Simulation summary

MACE-MPA-0 (machine-learned potential) predicts that a neutral N vacancy (VN) in BN (boron nitride) (Fmm2, orthorhombic) (in the nitrogen-rich limit, using a cell of 24 atoms) (remark: doubtful: it includes the strain energy of another functional's geometry) has a formation enthalpy of 6.53 eV.